| crystal | space group | case | lab value | method | remark | result |
|---|---|---|---|---|---|---|
| fcc La(001) surface | - | 15.3 Å thick | - | DFT (PBE) | - | density of states within about 0.2 eV of the Fermi level 1.573 states/eV per atom |
| Li<sub>2</sub>TaNbO<sub>6</sub> (lithium tantalum niobium oxide) | R3 | platinum substitutional on lithium (site 1 of 2), sublattice concentration 1/8 | - | PET-OMat-S (machine-learned potential) | - | substitution energy 6.4 eV |
| PtNiSi (platinum nickel silicide) | F-43m | (110) facet, 9.7 Å thick | - | DFT (PBEsol) | - | surface energy 1.7 J/m² |
| Al5 As10 B2 Ga3 | R3m | - | - | PET-OMat-S (machine-learned potential) | doubtful: the cell and its end members may not have kept one structure | energy of mixing from Ga4BAs5 and Al4BAs5 in the R3m structure 0.801 meV/atom |
| Co<sub>2</sub>NiCu<sub>2</sub> intermetallic | Immm | (001) facet, 18.6 Å thick | - | DFT-LDA | - | density of states within about 0.2 eV of the Fermi level 1.192 states/eV per atom; spin polarisation near the Fermi level -63.50 %; largest spin moment on one atom 1.746 μB |
| Be<sub>3</sub>MgO<sub>4</sub> (beryllium magnesium oxide) | I-42m | - | - | r2SCAN meta-GGA | - | calculated widest gap near the Fermi level 6.697 eV; calculated gap between filled and empty levels 6.697 eV |
| ordered Ba<sub>0.75</sub>Sr<sub>0.25</sub>Si<sub>2</sub> | R32 | - | - | PBE+D3 | doubtful: it includes the strain energy of another functional's geometry | energy of mixing from BaSi2 and SrSi2 in the P4332 structure 0.944 meV/atom |
| TiW2B6 | R-3m | neutral H interstitial, 36-atom cell, from the pure elements | - | r2SCAN+SOC | doubtful: it includes the strain energy of another functional's geometry | formation energy 2.5 eV |
| Mn<sub>2</sub>NbVO<sub>7</sub> (manganese niobium vanadium oxide) | Cm | - | - | DFT (PBEsol) | - | density 4.261 g/cm³; mean distance to the nearest neighbour 1.832 Å; lattice constant a 6.468 Å; lattice constant b 8.704 Å; lattice constant c 5.178 Å; β of the conventional cell 102.1 ° |
| zinc-blende ZnS | F-43m | - | shear modulus 31.5 GPa (sphalerite, 298 K), Young's modulus 74.5 GPa (Cleartran grade), C11 107.9 GPa (cubic, single crystal, 298 K), C12 65.3 GPa (cubic, 293 K), C44 43.6 GPa (cubic, single crystal), Poisson's ratio 0.28 (Cleartran grade) | PET-OMAD-S+D3(BJ) (machine-learned potential) | - | shear modulus (Hill average) 33.04 GPa; Young's modulus (Hill average) 87.31 GPa; elastic constant C11 107.3 GPa; elastic constant C12 68.50 GPa; elastic constant C44 47.21 GPa; Poisson's ratio (Hill average) 0.321 |
| Pt4SSe6Te | P3m1 | - | - | PBE+D3(BJ) | - | lattice constant a 3.787 Å; lattice constant c 19.27 Å |
| 1T-CrTe2 | P-3m1 | - | - | rev-vdW-DF2 | - | volume 25 Å³ per atom |